DFT results

CoLi5N3 [C2/m, #12] / r²SCAN / maximum on-site magnetic moment: 2.42 μ_B / Js: 0.00 T / energy change from FM to the most stable non-FM ordering: -159 meV per magnetic atom
Mn4SeS3 [P3m1, #156] / r²SCAN / maximum on-site magnetic moment: 4.17 μ_B / Js: 0.00 T / energy change from FM to the most stable non-FM ordering: -161 meV per magnetic atom
VCoRb2Cl6 [Pnnm, #58] / r²SCAN / maximum on-site magnetic moment: 2.42 μ_B / Js: 0.00 T / energy change from FM to the most stable non-FM ordering: -155 meV per magnetic atom
KLiFeO5P [P2_1, #4] / r²SCAN / maximum on-site magnetic moment: 3.52 μ_B / Js: 0.00 T / energy change from FM to the most stable non-FM ordering: -334 meV per magnetic atom